First-principles data

Calculations on a neutral Ir-on-Ga antisite in GaZn$_{2}$Ir$_{2}$ (P4/mbm) (30-atom host supercell) with r2SCAN meta-GGA yield an average DOS within approximately ±0.4 eV of the Fermi level of 0.311 states/eV per atom.

Calculations on Al$_{5}$InN$_{5}$P (Cm) with r2SCAN meta-GGA yield an a-axis lattice constant of 12.10 Å, a unit-cell edge length b of 3.271 Å and a unit cell dimension c of 7.894 Å.

Calculations on K substituting for Sr (next to 4 Rh and 4 Si) in Sr2Rh2GeSi (P4mm) (1 in 8) with PBEsol+U yield an average DOS within approximately ±0.4 eV of the Fermi level of 0.530 states/eV per atom.

Calculations on the (11$\bar{2}$0) facet of SnAlS$_{2}$ (R$\bar{3}$m) (film thickness 3.5 Å) with HSE06 hybrid DFT yield an average DOS within approximately ±0.2 eV of the Fermi level of 0.127 states/eV per atom.

Calculations on neutral B at an interstitial site in hexagonal antiperovskite Ba$_{3}$NaN (30-atom supercell, elemental reference states) with DFT (PBEsol) yield a defect formation energy of 0.75 eV.

With WC, we obtain for the (10$\bar{1}$0) facet of ordered Ba$_{0.5}$Sr$_{0.5}$ (P$\bar{3}$m1) (film thickness 3.7 Å) an E$_{vac}$ − E$_{F}$ of 2.39 eV.

With PET-MAD-S 1.6 (machine-learned potential), we obtain for a neutral Al vacancy (9-fold site) in Al$_{6}$PtBa (P4/mmm) (32-atom supercell, elemental reference states) a defect formation energy of 2.17 eV.

Calculations on the (100) surface of Pb3CdS4 (Imm2) (6.1 Å film) with optB88-vdW yield an ionization potential (IP) of 4.88 eV.